DFT results

[r²SCAN] CrMo₂Pd₆Zn₃ (space group Cmmm, #65) (remark: not the ground state; without LO-TO splitting): maximum zone-center phonon frequency (no LO-TO splitting) = 227 cm-1